Computed values

DFT (PBEsol) run on α-cristobalite SiO2(101) with 4.9 single silanols per nm², band of the O-H stretch of weakly hydrogen-bonded OH bonded to Si (the higher in wavenumber of 2 such; 2 modes per cell) at the reacting site before the step Sn-O-H* + HfCl4 → Sn-O-HfCl3* + HCl (earlier: SnCl4 binds at O-H and loses Cl as HCl, then H2O replaces the grafted group's Cl with OH, releasing HCl (three times)), 1.6 nm² cell (remark: not checked against measurements) finished: per-cell infrared absorption intensity for light polarized normal to the surface = 14 km/mol
HSE06 on r²SCAN+rVV10 geometries run on 5-layer stack of H-MoTe2 in AbA CaC AbA BcB CaC stacking, stacking notation starts at the bottom, capitals mark anions (remark: not checked against measurements) finished: electrostatic potential offset of layer 2 relative to layer 1 (averaged over each layer's atoms, layers labelled from the bottom) = 57.8 mV, electrostatic potential offset of layer 3 relative to layer 2 (averaged over each layer's atoms, layers labelled from the bottom) = -51.7 mV, electrostatic potential offset of layer 4 relative to layer 3 (averaged over each layer's atoms, layers labelled from the bottom) = -54.2 mV, electrostatic potential offset of layer 5 relative to layer 4 (averaged over each layer's atoms, layers labelled from the bottom) = -59.9 mV
r²SCAN on r²SCAN+rVV10 geometries run on free-standing Hf0.5Zr0.5O2 slab (parent phase: monoclinic P21/c, orientation: (-111), cation layers: 6), Hf and Zr in alternate planes, bare, doped with 1 Ta for Hf and 1 N for O per 44 Å² cell, dopants in the outermost cation layer (remark: the same calculation in r2SCAN+rVV10 missed its lab check) finished: ΔE_seg from the slab center, negative if favorable = -0.441 eV per Ta
PBEsol on r²SCAN geometries run on ZrN [Fm-3m, #225], substitutional Ga on the Zr site at the coherent (111) twin boundary with the mirror plane on the cation layer (remark: not checked against measurements) finished: E_seg at the site nearest the fault plane, negative for binding = 0.899 eV, E_seg at the most stable site near the fault, negative for binding = -0.076 eV
DD-r²SCAN + one-dimensional multiphonon theory with HSE06 coupling run on C [Fd-3m], Co on C's site, net spin 2 μB at charge -1 and 3 μB at charge -2 (remark: other routes probably dominate; such values missed their lab check badly, and real capture can be far faster) finished: electron capture cross section by direct multiphonon emission at 300 K for the defect in charge state -1 = 5.9e-23 cm²
DD-r²SCAN run on InGaZnO4 [P2/m], N on O's site next to Zn on Ga's site, with its cations ordered, on the O site with 2 Ga + 2 Zn neighbours at a mean 1.99 Å, net spin 2 μB at charge 0 and 1 μB at charge -1, in a metastable form at charge -1 (remark: one charge is never the lowest (negative U); the pair isn't bound at some charges; such barriers missed their lab check, and real ones can be far lower) finished: classical electron-capture energy barrier from the crossing of the configuration-coordinate curves, initial charge 0 = 0.35 eV, Marcus barrier for electron capture in charge state 0 = 0.49 eV, Marcus barrier for valence-band hole capture by the -1 charge state = 0.25 eV
rev-vdW-DF2 run on SiH4 adsorbed on Si-terminated TaSi2(10-12) precovered with 15.7 F per nm², 1.53 nm² cell (remark: the surface itself rearranges; the layer rearranges into a lower form than its reference; an adsorbed state may be short-lived; it may split as it lands; the layer has a lower arrangement that the search missed; the search may have missed a lower arrangement of the layer; may include a further rebuilding of the surface) finished: total net Bader charge summed over the adsorbate atoms = 0.08 e, ΔΦ (after minus before adsorption) = -0.27 eV, highest-frequency harmonic mode of the adsorbate = 2210 1/cm
DD-RSH-CAM run on 2H-MoSe2, Mn-on-Mo substitution (MnMo) (remark: less sure for a partly filled d or f shell; a charge may not be stable; this method missed its lab check) finished: transition level ε(+/0) measured from the VBM = 0.32 eV, transition level ε(+/0) measured down from the CBM = 1.06 eV, transition level ε(0/−) measured from the VBM = 0.43 eV, transition level ε(0/−) measured down from the CBM = 0.96 eV